LaNiGeN (space group No. 129), neutral Ni_Ge, 32-atom cell
functional: DFT-LDA
N(E) within ~0.4 eV of EF: 0.498 states/eV per atom

Y2CdSe4 (space group No. 141)
functional: HISS
theoretical widest gap in the density of states around EF: 1.867 eV
theoretical energy gap between occupied and unoccupied states: 1.867 eV

CaLa2Si2 (space group No. 127), Ge_Si, 1 in 12
functional: r²SCAN+SOC
N(E) within ~0.4 eV of EF: 0.441 states/eV per atom

chalcopyrite silver indium sulfide, Sc_Ag, 1 in 8
functional: r²SCAN
remark: doubtful: the moment doesn't fit the electron count, so bands are partly filled on this k-mesh
net spin magnetisation per cell: 0.886 μB
maximum local spin moment: 0.277 μB